According to r2SCAN+rVV10, Hf0.5Zr0.5O2, tetragonal, S.G. P42/nmc, 6.25% of cation sites occupied by Ce (epitaxial constraint: polar phase (111), biaxial strain -1%, orientation of lowest energy for this phase, 1 SQS, Hf15Zr15Ce2O64) (remark: not checked against measurements) has a shortest edge length of the pseudo-cubic unit cell of 5.074 Å, a median of the three pseudocubic lattice parameters of 5.081 Å and a longest pseudocubic lattice constant of 5.209 Å.